First-principles data

| Formula | System | Method | Remark | Result |
|---|---|---|---|---|
| In-Ga-O in the amorphous phase (In:Ga at. ratio 3:1) | In atom (bonded to 6 O; 3.85 Å from the defect) at an O vacancy holding one H (charge -1; as H on metal; the missing O was bonded to 3 In and 1 Ga; nearest metals In at 1.9 Å, In at 2.0 Å, Ga at 2.1 Å, In at 2.7 Å and Ga at 3.7 Å) | r2SCAN meta-GGA | such values missed their lab check, which had only other elements; a learned potential made the glass; it may ionize in a larger cell; metals trap two of the electrons, and in HSE06 such forms are almost never as stable as charge +1; the sign means little, as η is near 1 | quadrupole coupling C_Q of ¹¹⁵In 114 MHz; field-gradient asymmetry η 0.95 |
| In-Ga-O in the amorphous phase (In:Ga at. ratio 2:1) | In atom (bonded to 5 O; 3.88 Å from the defect) at an O vacancy holding two H (charge +2; as one H on metal and a hydroxyl; the missing O was bonded to 1 In and 2 Ga; nearest metals Ga at 2.0 Å, Ga at 2.1 Å, In at 2.4 Å, In at 3.0 Å and Ga at 3.7 Å) | HSE06 on r2SCAN geometries | such values missed their lab check, which had only other elements; a learned potential made the glass | quadrupole coupling C_Q of ¹¹⁵In 137 MHz |
| In-Zn-O in the amorphous phase (In:Zn at. ratio 1:5) | In atom (bonded to 5 O at 2.02 to 2.26 Å), sample 6, generated by quenching, no defect introduced | r2SCAN with semicore states | such values missed their lab check, which had only other elements; a learned potential made the glass | quadrupole coupling C_Q of ¹¹⁵In -307 MHz |
| amorphous In-Ga-Zn oxide (In:Ga:Zn = 5:1:6) | In atom (bonded to 5 O; 2.55 Å from the defect) at interstitial H (charge +1; as a hydroxyl; nearest metals Zn at 2.4 Å, In at 2.5 Å, In at 2.6 Å, In at 2.7 Å and In at 3.0 Å) | r2SCAN meta-GGA | such values missed their lab check, which had only other elements; a learned potential made the glass; the structure isn't a minimum in HSE06 | quadrupole coupling C_Q of ¹¹⁵In -207 MHz; field-gradient asymmetry η 0.89 |
| amorphous In-Zn oxide (In:Zn = 5:1) | In atom (bonded to 6 O; 3.67 Å from the defect) at an O vacancy holding one H (charge +1; as H on metal; the missing O was bonded to 2 In and 1 Zn; nearest metals Zn at 1.9 Å, In at 2.2 Å, In at 2.6 Å, Zn at 2.7 Å and In at 3.3 Å) | LAK on r2SCAN geometries | such values missed their lab check, which had only other elements; a learned potential made the glass; includes a lasting rearrangement of the glass | quadrupole coupling C_Q of ¹¹⁵In 106 MHz |
| In-Zn-O in the amorphous phase (In:Zn at. ratio 1:1) | In atom (bonded to 5 O at 2.10 to 2.22 Å) (the higher in coupling of 2 such), sample 7, generated by quenching, no defect introduced | r2SCAN with semicore states | such values missed their lab check, which had only other elements; a learned potential made the glass | quadrupole coupling C_Q of ¹¹⁵In 261 MHz |
| non-crystalline In–Ga–Zn oxide with [In]:[Ga]:[Zn] = 10:1:1 | In atom (bonded to 5 O at 2.10 to 2.24 Å), sample 7, generated by quenching, no defect introduced | r2SCAN with semicore states | such values missed their lab check, which had only other elements; a learned potential made the glass; the sign means little, as η is near 1 | quadrupole coupling C_Q of ¹¹⁵In 220 MHz |
| In-Zn-O in the amorphous phase (In:Zn at. ratio 2:1) | In atom (bonded to 5 O; 2.97 Å from the defect) at an O vacancy holding one H (charge -1; as H on metal; the missing O was bonded to 3 In; nearest metals In at 1.7 Å, In at 2.3 Å, In at 2.5 Å, In at 3.0 Å and In at 3.0 Å) | r2SCAN meta-GGA | such values missed their lab check, which had only other elements; a learned potential made the glass; the structure isn't a minimum in HSE06; it may ionize in a larger cell; metals trap two of the electrons, and in HSE06 such forms are almost never as stable as charge +1 | quadrupole coupling C_Q of ¹¹⁵In 127 MHz; field-gradient asymmetry η 0.62 |
| amorphous In-Ga-Zn oxide (In:Ga:Zn = 3:2:1) | In atom (bonded to 5 O at 2.06 to 2.15 Å), defect-free, quenched sample 6 | LAK on r2SCAN geometries | such values missed their lab check, which had only other elements; a learned potential made the glass | quadrupole coupling C_Q of ¹¹⁵In 194 MHz |
| non-crystalline In–Ga–Zn oxide with [In]:[Ga]:[Zn] = 2:3:1 | In atom (bonded to 6 O; 2.34 Å from the defect) at interstitial H (charge -1; as a hydroxyl; nearest metals In at 2.3 Å, Ga at 2.5 Å, Ga at 2.6 Å, Ga at 2.7 Å and Zn at 3.0 Å) | r2SCAN meta-GGA | such values missed their lab check, which had only other elements; a learned potential made the glass; metals trap two of the electrons, and in HSE06 such forms are almost never as stable as charge +1; includes a lasting rearrangement of the glass | quadrupole coupling C_Q of ¹¹⁵In 116 MHz; field-gradient asymmetry η 0.85 |
| amorphous In-Zn oxide (In:Zn = 1:2) | In atom (bonded to 5 O; to 6 O without the defect; 2.81 Å from the defect) at an O vacancy (charge +2; the missing O was bonded to 2 In and 2 Zn; nearest metals In at 2.4 Å, Zn at 2.5 Å, Zn at 2.7 Å, In at 2.8 Å and Zn at 2.9 Å) | r2SCAN meta-GGA | such values missed their lab check, which had only other elements; a learned potential made the glass; includes a lasting rearrangement of the glass | quadrupole coupling C_Q of ¹¹⁵In 196 MHz; field-gradient asymmetry η 0.38 |
| non-crystalline In–Ga–Zn oxide with [In]:[Ga]:[Zn] = 2:1:3 | In atom (bonded to 5 O; 2.76 Å from the defect) at interstitial H (charge -1; as a hydroxyl; nearest metals Zn at 2.6 Å, Zn at 2.6 Å, In at 2.6 Å, In at 2.8 Å and In at 2.8 Å) | LAK on r2SCAN geometries | such values missed their lab check, which had only other elements; a learned potential made the glass; it may ionize in a larger cell; metals trap two of the electrons, and in HSE06 such forms are almost never as stable as charge +1; includes a lasting rearrangement of the glass | quadrupole coupling C_Q of ¹¹⁵In -172 MHz |
| amorphous In-Ga oxide (In:Ga = 1:1) | In atom (bonded to 6 O; 2.92 Å from the defect) at interstitial H (charge +1; as a hydroxyl; nearest metals Ga at 2.4 Å, Ga at 2.7 Å, In at 2.8 Å, In at 2.8 Å and In at 2.8 Å) | HSE06 on r2SCAN geometries | such values missed their lab check, which had only other elements; a learned potential made the glass | quadrupole coupling C_Q of ¹¹⁵In 266 MHz |
| amorphous InGaZnO4 (cooled at 3 K/ps) | In atom (bonded to 5 O; 3.94 Å from the defect) at an O vacancy with one H 2.1 Å away (charge -1; as H on metal; the missing O was bonded to 2 In, 1 Ga and 1 Zn; the metals nearest to the vacant site are In at 1.3 Å, In at 2.1 Å, Ga at 2.3 Å, Zn at 2.7 Å and Ga at 3.4 Å) | HSE06 on r2SCAN geometries | such values missed their lab check, which had only other elements; a learned potential made the glass; metals trap two of the electrons, and in HSE06 such forms are almost never as stable as charge +1 | quadrupole coupling C_Q of ¹¹⁵In 176 MHz |
| non-crystalline In–Ga–Zn oxide with [In]:[Ga]:[Zn] = 1:1:2 | In atom (bonded to 6 O; 2.94 Å from the defect) at interstitial H (charge -1; as a hydroxyl; nearest metals Zn at 2.4 Å, Zn at 2.4 Å, Zn at 2.5 Å, Zn at 2.8 Å and In at 2.9 Å) | HSE06 on r2SCAN geometries | such values missed their lab check, which had only other elements; a learned potential made the glass; it may ionize in a larger cell; metals trap two of the electrons, and in HSE06 such forms are almost never as stable as charge +1; includes a lasting rearrangement of the glass | quadrupole coupling C_Q of ¹¹⁵In -266 MHz |
| non-crystalline In–Ga–Zn oxide with [In]:[Ga]:[Zn] = 2:1:2 | In atom (bonded to 5 O at 2.07 to 2.26 Å), sample 7, generated by quenching, no defect introduced | LAK on r2SCAN geometries | such values missed their lab check, which had only other elements; a learned potential made the glass | quadrupole coupling C_Q of ¹¹⁵In 380 MHz |